DFT results

crystal & space group & system & functional & remark & E_FS(N2 dissociation, adjacent fragments, r²SCAN) [eV] \\
\hline
cubic Sc3InO & Pm-3m & (100)-oriented surface & DFT (r2SCAN) & on the Sc2O side of (100), next to Sc & -5.89 \\
L12 Fe3Ga & Pm-3m & (111)-oriented surface & DFT (r2SCAN) & on (111), next to Fe & -0.61 \\
Fe5GaAl4 & P4/mmm & (001) surface & DFT (r2SCAN) & on (001), next to Al and Fe & 0.10 \\
orthorhombic SrPbO3 & Pnma & (001) surface & DFT (r2SCAN) & on (001), next to O, Pb and Sr & 6.15 \\
chalcopyrite ZnGeSb2 & I-42d & (110)-oriented surface & DFT (r2SCAN) & on (110), nearest to Sb and Zn & 2.51 \\
orthorhombic Mo3FeB3 & Cmcm & (130)-oriented surface & DFT (r2SCAN) & on (130), next to B, Fe and Mo & -2.32 \\
orthorhombic Fe5Ga3 & Cmmm & (221)-oriented surface & DFT (r2SCAN) & on (221), next to Fe & -0.51 \\
orthorhombic La3ZnO & Imma & (110)-oriented surface & DFT (r2SCAN) & on (110), next to La and Zn & -5.42 \\